At the PBE+D3(BJ) level, NbWMo2S8 in Pmm2 (-3% uniaxial strain along [100]) shows an a of 3.094 Å, a lattice parameter b of 11.98 Å, a lattice parameter c of 5.567 Å, a ρ of 5.835 g cm⁻³, an average distance from each atom to its closest neighbor of 2.398 Å and a min. Nb–1NN distance of 2.424 Å. According to SevenNet-l3i5 (machine-learned potential), orthorhombic ordered Hf<sub>0.75</sub>Ti<sub>0.25</sub>O<sub>2</sub> in C222, No. 21 has a volume per atom of 13.6 Å3/atom. According to rSCAN, cubic barium metastannate (BaSnO<sub>3</sub>) in Pm-3m, No. 221 (keeping the SrSnO<sub>3</sub> lattice) has a softest optical mode frequency at q = 0 (negative if unstable) of 156.4 cm-1. According to GGA-PBEsol, rhombohedral Be<sub>3</sub>MnAu<sub>3</sub>Hg in R3, No. 146 has a volume per atom of 14.0 Å3/atom. At the GGA-PBE level, InAl2AsSb2 in P3m1 shows a ρ of 4.534 g cm⁻³, an average distance from each atom to its closest neighbor of 2.656 Å, an a of 4.373 Å, a lattice parameter c of 10.78 Å and an average nearest-neighbor distance at the 4-coordinate In site of 2.745 Å. At the PBEsol+D3(BJ) level, orthorhombic CdInGaS<sub>4</sub> in P222, No. 16 shows a transverse sound velocity v<sub>t</sub> of the polycrystalline aggregate of 2.109 km s⁻¹ and a Debye temperature derived from elastic moduli of 248.8 K. At the DFT-LDA level, FeB-type TiSi in Pnma shows a DOS within ~0.2 eV of E<sub>F</sub> of 0.291 states/eV per atom. According to GGA-PBE, a sheet of titanium disulphide (TiS<sub>2</sub>) has an average distance from each atom to its closest neighbor of 2.431 Å, a thickness d from the bottommost to the topmost atom of 2.847 Å, an a of 3.412 Å and an average nearest-neighbor distance at the 6-coordinate Ti site of 2.431 Å. At the GGA-PBE level, Na₂TiMoO₆ in P4/mmm shows a G<sub>Hill</sub> of 96.34 GPa, a Hill Young's modulus E<sub>H</sub> of 242.9 GPa, a single-crystal elastic constant C11 of 387.6 GPa, a single-crystal elastic constant C12 of 73.87 GPa, a single-crystal elastic constant C13 of 70.25 GPa and a single-crystal elastic constant C33 of 324.9 GPa. At the rev-vdW-DF2 level, trigonal Si<sub>2</sub>SbAsTe<sub>5</sub> in P3m1, No. 156 (P3m1 ordered phase, 30% dissimilar pairs) shows an E − E(P3m1 order, 20% unlike pairs) of -2.221 meV/atom. At the B3LYP level, rhombohedral dialuminum trisulfide (Al<sub>2</sub>S<sub>3</sub>) in R-3, No. 148 (keeping the Cr<sub>2</sub>S<sub>3</sub> lattice) shows a calculated E<sub>g</sub> of 3.27 eV. In the lab, unstrained Al2S3 (α, P61) shows a band gap of 4.1 eV (300 K). According to GGA-PBEsol, a sheet of TiSnS<sub>4</sub> (under an in-plane biaxial strain of +2%) has an ionisation energy of 6.79 eV. At the GGA-PBEsol level, orthorhombic ordered Hf<sub>0.25</sub>Zr<sub>0.25</sub>Ti<sub>0.5</sub>Si in Pmmm, No. 47 shows a volume per atom of 15.7 Å3/atom. According to GGA-PBEsol, tetragonal magnesium monoxide (MgO) in P4<sub>2</sub>/mnm, No. 136 has a calculated E<sub>g</sub> of 3.54 eV. As measured, MgO (Fm-3m) has a band gap of 7.8 eV (direct). According to GGA-PBEsol, B4 magnesium selenide has an a of 4.220 Å, a lattice parameter c of 6.781 Å, a ρ of 3.280 g cm⁻³, an average distance from each atom to its closest neighbor of 2.569 Å, a min. Se–1NN distance of 2.569 Å and a longest Se bond length in the first coordination shell of 2.576 Å. Experimentally, it has a = 4.145, c = 6.723 Å (hexagonal). Experimentally, MgSe (rock salt, Fm-3m) has a density of 4.21 g/cm³. At the GGA-PBEsol level, cubic MnPtAgGe in F-43m, No. 216 (keeping the MnCoAgGe lattice) shows a calculated E<sub>g</sub> of 0.00 eV.